We ran r2SCAN on Cs₂LiLaB₂O₆ [Pbcm] and found that its volumetric mass density is 4.59 g/cm^3, its energy above the convex hull of competing phases is -43 meV/atom and its cohesive energy (E_coh) is 5.74 eV per atom. We ran r2SCAN on lacunar spinel Ta₄GaSe₈ and found that its volumetric mass density is 8.32 g/cm^3, its energy above the convex hull of competing phases is 6 meV/atom, its cohesive energy (E_coh) is 5.10 eV per atom and its Fermi-level density of states is 0.56 per eV per atom.